formula & symmetry & system & theory & remark & result \\
\hline
Co21Ga1.5Hf0.5B6 & Fm-3m & random alloy & r2SCAN & - & ΔH$_{mix}$ 0.2 meV per atom; interaction parameter Ω 0.015 eV per shared site; net magnetic spin moment μ$_{spin}$ 0.91 μB/atom; crystal density 8.76 g cm⁻³; volume expansion relative to Vegard's rule 0.0 % \\
triclinic Ag$_{2}$Mo$_{2}$O$_{7}$ & - & v$_\text{O}$, Wyckoff position 2i (0.17, 0.05, 0.67) & r²SCAN with HSE06 band edges & further charges may be stable & 0–0 transition energy for hole capture starting from charge state +1 1.83 eV; lattice reorganization energy λ (h⁺ capture, initial q = +1) 0.98 eV; mean phonon energy ħω for hole capture at q = +1 52 meV; lower limit on the Huang–Rhys factor for hole capture by a center of charge +1 18.8; classical barrier for nonradiative hole capture in charge state +1 0.18 eV; photoluminescence peak energy for radiative recombination of a valence-band hole with the defect in charge state +1 0.85 eV \\
Mg$_{3}$TeO$_{6}$ & No. 148 & Tm$_\text{Mg}$, Δμ at the growth limit of lowest defect ΔH$_{f}$ & r²SCAN with HSE06 band edges & further charges may be stable & E$_{form}$ at the VBM (q = +1) -2.13 eV; E$_{form}$ at the VBM (q = -1) 7.14 eV \\
Ba$_{2}$Ir$_{3}$O$_{10}$ & No. 12 & - & r2SCAN & - & computed E$_{g}$ 0.00 eV \\
ZrGe$_{2}$O$_{6}$ & No. 15 & Cl$_\text{O}$, Wyck. 8f, x/a = 0.13, y/b = 0.49, z/c = 0.95 & r²SCAN with HSE06 band edges & - & 0–0 transition energy for hole capture starting from charge state -1 3.83 eV; lattice reorganization energy λ (h⁺ capture, initial q = -1) 1.25 eV; mean phonon energy ħω for hole capture at q = -1 62 meV; lower limit on the Huang–Rhys factor for hole capture by a center of charge -1 20.0; classical barrier for nonradiative hole capture in charge state -1 1.33 eV; photoluminescence peak energy for radiative recombination of a valence-band hole with the defect in charge state -1 2.58 eV \\
Mn$_{2}$O(BO$_{3}$) & No. 14 & (10$\bar{1}$) facet, O (out of Mn$_{2}$O$_{3}$B) termination above Mn$_{2}$O$_{2}$B (out of Mn$_{2}$O$_{3}$B) and O, from the bulk band edges & HSE06 & - & ionisation energy 5.64 eV \\
CdTe & - & Hf migration by the interstitial mechanism, zinc-blende, charge +4 & r2SCAN & this method missed its lab check & migration energy barrier for 3D percolation 1.72 eV \\
PbBr$_{3}$ & No. 12 & - & r²SCAN+rVV10 & - & shortest Br–Br distance 2.44 Å; nearest-neighbour Pb–Br distance 2.89 Å \\
Ba$_{2}$LaTaO$_{6}$ & No. 12 & Zr$_\text{La}$ & r²SCAN with HSE06 band edges & further charges may be stable & unpaired electron count at charge +1 0.00; unpaired electron count at charge 0 1 \\
K$_{2}$NaNiF$_{6}$ & No. 139 & (110) facet, F termination above 2 K, from the bulk band edges & HSE06 & - & ionisation energy 7.35 eV \\
YZnAsO & No. 129 & Al$_\text{Zn}$ & HSE06 & further charges may be stable & transition level ε(+/−) measured from the VBM 1.72 eV; transition level ε(+/−) measured down from the CBM 0.08 eV \\
Al2O3 & C2/m & C migration by the vacancy mechanism, θ-phase, on O's site, paired with a vacancy of O, charge -2 & r2SCAN & At the highest saddle the closed shell isn't the lowest electronic state & energy barrier for migration along [0 1 0] 4.02 eV; maximum E$_{saddle}$ among steps that move the dopant 2.99 eV; diffusion barrier in the (1 0 0) plane (upper limit) 4.44 eV; upper bound for the barrier height of long-range 3-D migration 5.02 eV \\